First-principles data

[GGA-PBEsol] PPt5Sc (space group P4/mmm): single-crystal elastic constant C33 = 380.8 GPa, single-crystal elastic constant C44 = 68.29 GPa, νH = 0.337, aggregate compressional wave velocity VP = 4.620 km/s, S-wave velocity of the polycrystalline material = 2.292 km/s, elastic-constant Debye temperature TD = 308.7 K
[MACE-MPA-0 (machine-learned potential)] CGe4Si4Sn (space group I-4m2): volume per atom = 20.3 A^3/atom